First-principles data

SevenNet-0 (machine-learned potential) gives cubic SnSiO4 [F-43m, No. 216] (remark: without LO-TO splitting) a top zone-centre optical mode of 1045 1/cm.
r2SCAN gives trigonal CoZr3Ni2Si3 [P3m1, No. 156] (-3% equibiaxial strain in (0001)) a density of states within about 0.2 eV of the Fermi energy of 0.465 states/eV per atom, a strain energy per atom of 17.47 meV atom⁻¹ and a mean biaxial stress (tension positive) of -5.703 GPa.
CHGNet 0.3.0 (machine-learned potential) predicts that trigonal Ta2TiC3 [P-3m1, No. 164] (-3.6% axial strain along [0001] at fixed cross-section) has a strain energy per atom of 17.01 meV atom⁻¹ and a uniaxial normal stress (compression negative) of -14.57 GPa.
GFN1-xTB (tight binding) gives W2S3Se [P-6m2] (remark: doubtful: it relaxed to a cell whose proportions differ from the given one's by over 8%) a calculated energy band gap of 0.69 eV.
r2SCAN+rVV10 predicts that monoclinic In2Sb2Se3Te3 [Cm, No. 8] (keeping the Bi2Sb2Se3Te3 lattice) has a calculated smallest direct gap of 0.608 eV.
r2SCAN predicts that orthorhombic Mo2C (molybdenum hemicarbide) [Pbcn, No. 60] (+2% equibiaxial strain in (001)) has a density of states within about 0.4 eV of the Fermi energy of 0.571 states/eV per atom.
PBEsol predicts that monoclinic Pd3Ni5 [Pm, No. 6] (+1.2% equibiaxial strain in (001)) has a calculated energy band gap of 0.00 eV.
HSE06 gives tetragonal LaInN2 [P4/mmm, No. 123] a calculated energy band gap of 0.00 eV.